Simulation summary

dissociation of [Ge(OH)(H2O)3]⁺ into [Ge(OH)2(H2O)], H2O and H⁺ in water by DLPNO-CCSD(T)/CBS//B3LYP-D4 plus ωB97M-V/SMD solvation with no outer waters and a literature proton hydration energy (remark: the same calculation in ωB97M-V/SMD missed its lab check; the method's mean absolute error on like measurements is 4.4 log units) => pKa value at 25 °C -4.0
corundum (Al2O3), Ge-on-Al substitution (Ge_Al), in the growth that favours it most, with chemical potentials relative to the elements of 0 eV for Ge and -4.1 eV for Al by r2SCAN with HSE06 band edges (remark: not checked against measurements) => defect formation energy of the +1 charge state for EF at the valence band edge -3.10 eV, defect formation energy of the 0 charge state for EF at the valence band edge 2.77 eV, defect formation energy of the -1 charge state for EF at the valence band edge 8.17 eV, defect formation energy of the -2 charge state for EF at the valence band edge 16.10 eV, formation energy for EF in the middle of the band gap 0.95 eV